First-principles data

| Crystal | Symmetry | System | Theory | Remark | Result |
|---|---|---|---|---|---|
| gas-phase reaction SiH3(NMe2) → SiH3 + NMe2 | - | - | a collision-limit estimate on ωB97M(2)//PBE0-D3(BJ) | not checked against measurements | log10 of an upper bound on the high-pressure rate constant in s⁻¹ (200 °C) -23.2; log10 of an upper bound on the high-pressure rate constant in s⁻¹ (300 °C) -16.0; log10 of an upper bound on the high-pressure rate constant in s⁻¹ (400 °C) -10.9 |
| β-Ga2O3 | C2/m | vacancy of Ga next to interstitial H, charge -1, spin 1/2, on the Ga site with 4 O at a mean 1.84 Å, about Cs symmetry, nucleus: O with 4 Ga at 1.87 to 2.09 Å, 2.74 Å from the atom with the most spin, mean of 2 alike | r²SCAN on HSE06 geometries | - | quadrupole coupling eQVzz/h of ¹⁷O -2.18 MHz; net spin on the atom (in its Voronoi cell) 0.031 electrons |
| ZrCl2 + F⁺ + 2e⁻ channel in the electron ionization of gas-phase ZrFCl2 | - | - | r²SCAN-D4//ωB97X-D3(BJ) | not checked against measurements | thermochemical threshold energy at 0 K 24.35 eV |
| hydroxyl-covered monoclinic HfO2(-111) with OH densities of 2.3 nm⁻² (terminal) and 2.3 nm⁻² (bridging) | - | O atom (bonded to H and P; donating an H bond to O; O-P 1.55 Å) of intact adsorbed BuPO3H2, coverage 0.76 per nm² | r²SCAN on r²SCAN+rVV10 geometries | at best metastable, as a reacted form is lower | Bader charge of O (ground state) -1.48 e; Bader charge of O (with the core hole, counting its charge) -0.84 e; adsorbate's gain of Bader electrons with the core hole (which overstates the charge transfer) 0.16 |
| amorphous Si3N4 with 4.3 NH2 and 4.3 NH per nm² | - | tetrakis(dimethylamido)hafnium adsorbed on a full inhibitor layer of acetylacetone (enol) (bound by Hacac + NH2* → C5H7O2* + NH3; 3.4 per nm²), 1.16 nm² cell, gas at 10 Pa | transition-state theory on rev-vdW-DF2//r²SCAN+rVV10 | not checked against measurements; one patch of a glass that a learned potential made; the slab has a lower form; with estimated vibrations | log10 of the equilibrium fractional coverage by the intact molecule, ignoring reactions (250 °C) -11.9 |
| [Sn(OH)(H2O)3]+ in aqueous media | - | distorted seesaw, singlet | B3LYP-D4/C-PCM with no outer waters | - | O-H bond length of the most positive H 0.973 Å; zero-point energy 219.8 kJ/mol; coordination number of Sn 4 |
| SiCl3N(CH3)2 surface species on a NbSi2(10-12) slab with silicon termination | - | - | r²SCAN+rVV10//rev-vdW-DF2 | the same calculation in rev-vdW-DF2 missed its lab check | adsorption energy (negative if bound) -0.72 eV; formation energy (against CH4(g), NH3(g), SiH4(g), HCl(g) and H2(g)) -1.73 eV |
| gaseous Ga(O)H⁻ | - | doublet, anion of: hydridooxogallium | ωB97X-D3(BJ) | - | zero-point energy 0.175 eV |
| a-SiO2 with an OH site density of 4.1 sites/nm² | - | reaction O-H* + Ru(EtCp)2 → O-Ru(EtCp)* + EtCpH (Ru(EtCp)2 = bis(ethylcyclopentadienyl)ruthenium) at a full inhibitor layer of (3-aminopropyl)triethoxysilane (bound by APTES + H* → SiC7H18NO2* + C2H6O; 1.4 per nm²), 1.45 nm² cell | optB88-vdW//r²SCAN+rVV10 | not checked against measurements; an unconfirmed saddle; one patch of a glass that a learned potential made; the slab has a lower form | transition-state energy (relative to the separated reactants) 1.38 eV; activation barrier (from the adsorbed state) 2.51 eV |
| polar orthorhombic (Pca21) HfO2 with 6.25% Ce on the cation sites, the dopants filling adjacent cation planes in turn, normal to the b axis | - | stress-free, Hf30Ce2O64 cell | r²SCAN | not checked against measurements | Hill bulk modulus 216 GPa; Hill shear modulus 112 GPa |
| amorphous InGaZnO4 | - | O atom (bonded to 2 In, 1 Ga and 1 Zn; 2.75 Å from the defect) at an O vacancy holding one H (charge +1; as H on metal; the missing O was bonded to 2 In and 1 Ga; nearest metals Ga at 1.9 Å, In at 2.1 Å, In at 2.7 Å, In at 3.5 Å and In at 3.6 Å) | r²SCAN | not checked against measurements; a learned potential made the glass; without the cell's charged background, about 0.2 eV higher per unit of positive charge; with the core hole its sign may differ | initial-state O 1s binding-energy shift (relative to its element's mean in the defect-free film) 0.06 eV; initial-state O 1s binding-energy shift (relative to the same atom without the defect) 0.04 eV |
| HfZrO4 | Pc | Al on Hf's site next to a vacancy of O, polar orthorhombic phase, Hf and Zr in alternate (001) planes, charge +2, spin 1/2, on the O site with 2 Hf and 2 Zr at a mean 2.19 Å, about C1 symmetry, nucleus: Hf with 7 O at 2.04 to 2.50 Å, 2.5 Å from the atom with the most spin | DD-PBE0 on HSE06 geometries | the isotropic part lacks core polarization | isotropic ¹⁷⁷Hf hyperfine coupling a -8.38 MHz; axial ¹⁷⁷Hf hyperfine coupling b (A∥ = a + 2b) 0.29 MHz |
| amorphous InZnO_x (In/Zn = 5/1) | - | In atom (bonded to 5 O; 2.72 Å from the defect) at interstitial H (charge +1; as a hydroxyl; nearest metals In at 2.5 Å, In at 2.6 Å, In at 2.7 Å, In at 2.9 Å and In at 3.0 Å) | r²SCAN | not checked against measurements; a learned potential made the glass; without the cell's charged background, about 0.2 eV higher per unit of positive charge; with the core hole its sign may differ | initial-state In 1s binding-energy shift (relative to its element's mean in the defect-free film) 0.40 eV; initial-state In 1s binding-energy shift (relative to the same atom without the defect) -0.01 eV |
| diamond-cubic germanium | Fd-3m | substitutional N, charge -1, no free-carrier scattering, 1e20 defects/cm³ | r²SCAN + T-matrix and Boltzmann transport | this method missed its lab check on dopants that give free carriers; sensitive to a small gap between the defect's levels | lattice thermal conductivity at 300 K (free paths limited by boundaries to 20 nm) 7.22 W/(m K); lattice thermal conductivity at 300 K (free paths limited by boundaries to 100 nm) 14.5 W/(m K); lattice thermal conductivity at 300 K (free paths limited by boundaries to 1000 nm) 24.7 W/(m K) |
| RuO4 adsorbed on NH-precovered Ru(0001) with 5.9 NH per nm² | - | 1.02 nm² cell | rev-vdW-DF2 | an adsorbed state may be short-lived | shortest bond from adsorbate Ru to surface Ru 2.46 Å; shortest bond from adsorbate O to surface Ru 1.98 Å; longest Ru-O bond length within the adsorbate 2.14 Å |
| the aqueous cleavage of the Ga-N bond of GaCl2(H2O)-NH2 (a cluster model of GaN) by OH⁻ | - | 3 further explicit waters, etchant at 1 mol/L, hydrolysis | ωB97M-V/C-PCM//B3LYP-D4 | this method missed its lab check; the metal has fewer neighbors than in many solids, so may react far more easily than its film; the metal may hold too few waters; ωB97M-V's barriers on metals are below measured ones | Gibbs energy barrier at 25 °C (largest rise from the reactants or any minimum reached first) 26.5 kJ/mol; log10 of the Eyring rate per bond in s⁻¹ (25 °C, 1 mol/L of etchant) 8.2 |